First-principles data

F_Ni in δ-Ni2Si(100) (Ni-terminated, 0.7 Å below the surface), lattice constants ordered b < a < c, fluorine displaced from the site upon relaxation; rev-vdW-DF2 (remark: this method missed its lab check on pure metals; the clean slab may be magnetic); substitution energy (F taken from gaseous HF minus ½ H2, Ni returned to ferromagnetic solid Ni) -0.35 eV
isolated neutral Al–Re atom pair, lowest state found, E(AB) − E(A) − E(B); scalar-relativistic CCSD(T) (remark: not checked against measurements; lacks spin-orbit coupling, which matters here); interaction energy (1.5 Å apart) 13.55 eV; interaction energy (1.6 Å apart) 8.491 eV; interaction energy (1.8 Å apart) 2.737 eV; interaction energy (2 Å apart) 0.249 eV; interaction energy (2.2 Å apart) -0.579 eV
the reaction Ta(CH3)3Cl2* + AlH3* → Ta(CH3)3Cl* + AlH3Cl* on Al-terminated Al3Ta(110); RPBE//rev-vdW-DF2 (remark: this method puts whole depositions too far uphill; an adsorbed state has a lower form, perhaps behind a barrier); reaction energy (each species adsorbed separately) -0.94 eV
bare, unpassivated NiSi(010) (space group No. 62, Pnma setting, b shortest), surface Si atom (bonded to 5 Ni; level with the surface's top heavy atom; one of 4 alike); RPBE ΔSCF on r2SCAN+rVV10 geometries (remark: its lab check passed, but had no case like this; the thin slab distorts; the surface is metastable, as it has a lower form); core-level Si 2p3/2 binding energy (from the Fermi level, calibrated to one measured line) 99.56 eV; core-level Si 2p3/2 binding-energy shift (relative to the substrate's own line) -0.11 eV